Calculated properties

the gas-phase dissociative ionization e⁻ + CH2Ph → Ph⁺ + CH2 + 2 e⁻, parent molecule: benzyl radical | r2SCAN-D4//ωB97X-D3(BJ) (remark: not checked against measurements) | E_th (thermochemical, 0 K) 13.30 eV